Compound; Space group; System; Functional; Remark; EA [eV]; experiment
SnS2 (stannic sulfide); -; two-dimensional structure; HSE06@PBE; -; 4.91; -
wurtzite cadmium monosulfide(10-10) surface; P6_3mc, hexagonal; 7.3 Å thick film; r2SCAN; -; 4.22; CdS (P63mc): electron affinity = 432 kJ/mol (300 K)
In2Si2O7 (indium pyrosilicate); C2/m, monoclinic; (110) face, 15.4 Å thick film; LDA; -; 5.10; -
W2Se3S; Cm; sheet, 2 layers; LDA; doubtful; 4.04; -
Na2MnCl4(010) surface; Pbam, orthorhombic; 18.1 Å thick film; revPBE; -; 2.97; -
WSSe; Cm, monoclinic; two-dimensional structure, 3-layer-thick film; HSE06@PBE; doubtful; 3.60; -
In3Ga3Se4Te2; Cm; sheet, 2 layers; PBE+D3(BJ); doubtful; 4.16; -
diamond-cubic germanium(001) surface; -; 8.6 Å thick hydrogen-passivated film; r2SCAN; -; 3.33; -
In3PAs2(11-20) surface; P3m1, trigonal; 8.5 Å thick film; PBE; -; 3.88; -
CdMgTe2(11-20) surface; P3m1, trigonal; 6.9 Å thick film; r2SCAN; -; 3.24; -
ZrSnS4; P2/m, monoclinic; two-dimensional structure, 1-layer slab; rev-vdW-DF2; -; 6.74; -
CaMgF4(010) surface; Cmmm, orthorhombic; 3.6 Å thick film; LAK; -; 2.81; -
3C-SiC; F-43m; (110) surface, 6.2 Å film, hydrogen-capped; WC; -; 2.77; -
BiSb (bismuth antimonide); P2_1/m, monoclinic; (010) face, 6.7 Å thick film; PBE; -; 4.28; -
MgO (magnesium monoxide); P4_2/mnm, tetragonal; (100) face, 5.6 Å thick film; PBE; -; 1.92; MgO (rocksalt, Fm-3m): electron affinity = 0.85 eV (300 K)
InGaSb2; Pmn21; (100) surface, 8.8 Å film; HSE06; -; 3.58; -
Mg2Zn4S3Te3; Cm; (010) surface, 18.5 Å film; r2SCAN; -; 3.67; -
Ta2O5; Cmmm; (010) surface, 13.1 Å film; PBE0@PBE; -; 3.78; Ta2O5 (phase not stated): electron affinity = 3.2 eV
Sn2S3Se; Imm2; (110) surface, 10.5 Å film; PW91; -; 5.08; -
portlandite CaH2O2; -; two-dimensional structure, 3-layer-thick film; optB86b-vdW; -; 1.54; -
InGaSe2; -; two-dimensional structure; HSE06; -; 3.69; -
InGa4As5(100) surface; Imm2, orthorhombic; 8.3 Å thick film; PBE; -; 3.90; -
CuInTe2 (copper indium ditelluride); I-42d, tetragonal; (110) face, 4.5 Å thick film; r2SCAN; -; 3.73; -
HfZrO4 (hafnium zirconate); Cmmm, orthorhombic; (010) face, 10.4 Å thick film; PBE; -; 4.17; -